Computed values

* HfO2 in the centrosymmetric, antipolar orthorhombic Pbca structure, film constrained in plane to the (101) net of the polar phase, biaxially strained by +2%, in its own energetically favored orientation: r2SCAN+rVV10 mean Bader charge of Hf 2.74 e, mean Bader charge of O -1.37 e
* P21/c Hf0.5Zr0.5O2, in-plane lattice fixed to the polar phase's (101) plane at -2% biaxial strain, most stable orientation of this phase, one Hf16Zr16O64 special quasirandom structure: r2SCAN+rVV10 (remark: the monoclinic phase is strongly distorted) mean Bader charge of Hf 2.73 e, mean Bader charge of Zr 2.69 e, mean Bader charge of O -1.36 e